Computed values

Pd3Ni5Ge2Si2 in P3m1
functional: PET-OMat-S (machine-learned potential)
frequency of the lowest Γ-point optical mode (negative values denote imaginary frequencies): 49.27 1/cm

L10 PtNi in P4/mmm, at 16 GPa
functional: PBEsol
frequency of the lowest Γ-point optical mode (negative values denote imaginary frequencies): 219.5 1/cm

cadmium chloride (CdCl2) in R-3m
functional: rev-vdW-DF2
frequency of the lowest Γ-point optical mode (negative values denote imaginary frequencies): 126.9 1/cm

ordered HgS0.5Se0.5 in P3m1
functional: PBE+D3(BJ)
frequency of the lowest Γ-point optical mode (negative values denote imaginary frequencies): 11.92 1/cm

wurtzite aluminum antimonide, [0001] axis strained uniaxially by -2.25%
functional: r2SCAN
frequency of the lowest Γ-point optical mode (negative values denote imaginary frequencies): 47.17 1/cm

SnSiO4 in Cmmm, -0.5% biaxial strain in the (001) plane
functional: PBEsol
frequency of the lowest Γ-point optical mode (negative values denote imaginary frequencies): 132.1 1/cm
average ε∞: 4.058

GaInAsSb in Pmm2, (001) biaxial strain, ε = -3%
functional: PBEsol
frequency of the lowest Γ-point optical mode (negative values denote imaginary frequencies): 39.08 1/cm

FeAl in Pm-3m, +1.6% biaxial strain in the (001) plane, other dimensions held
functional: PET-OMat-S (machine-learned potential)
frequency of the lowest Γ-point optical mode (negative values denote imaginary frequencies): 319.6 1/cm

BaPtSi3 in I4mm, -1% uniaxial strain along [001]
functional: PBEsol
frequency of the lowest Γ-point optical mode (negative values denote imaginary frequencies): 117.8 1/cm

AlB2-type hafnium diboride, (0001) biaxial strain, ε = +2.4%
functional: r2SCAN
frequency of the lowest Γ-point optical mode (negative values denote imaginary frequencies): 434.4 1/cm

LaHg2 intermetallic in P6/mmm
functional: PBE
frequency of the lowest Γ-point optical mode (negative values denote imaginary frequencies): 41.75 1/cm

KLaTi2O6 (potassium lanthanum titanium oxide) in I-42m
functional: PBEsol
frequency of the lowest Γ-point optical mode (negative values denote imaginary frequencies): -45.96 1/cm
average ε∞: 6.695
static refractive index n(0) averaged over directions: 2.587

CdSnW2O8 (cadmium tin tungsten oxide) in P2
functional: SevenNet-0 (machine-learned potential)
frequency of the lowest Γ-point optical mode (negative values denote imaginary frequencies): 41.39 1/cm

ZrSi5C5Sn in Cm
functional: PET-OMat-S (machine-learned potential)
frequency of the lowest Γ-point optical mode (negative values denote imaginary frequencies): 94.03 1/cm

ordered Sn0.5Ge0.5Se2 in P-3m1
functional: PBE+D3(BJ)
frequency of the lowest Γ-point optical mode (negative values denote imaginary frequencies): 31.49 1/cm

ZnHgSTe in R3m, at a pressure of 6 GPa
functional: Stillinger-Weber (force field)
frequency of the lowest Γ-point optical mode (negative values denote imaginary frequencies): 60.18 1/cm